First-principles data

Within r2SCAN+rVV10, LiTlDyCl5 (C2/c) is found to have a splitting of the top two valence bands of 0.47 eV.
Within r2SCAN+U, TiSnNbO6 (P-31c) is found to have a maximum ρλ over the transport axes of 35.8 ×10⁻¹⁶ Ω m².
Within DFT-HSE06, C5H3ClCuN2O2 (Pc) is found to have a calculated band-gap energy of 3.5 eV.
Ag2AuIn (I-4m2) was studied in DFT-r2SCAN (remark: metallic, and in good metals electrons carry most of the heat), where its electronic thermal conductivity κe at 300 K estimated using the Wiedemann-Franz law equals 120 W/m·K, its B/G equals 4.79, its speed of sound (longitudinal) equals 3.33 km s⁻¹, its shear sound velocity equals 1.35 km s⁻¹, its average sound velocity equals 1.52 km s⁻¹, its T_Debye equals 172 K and its glass limit of κ_lat equals 0.48 W/m·K.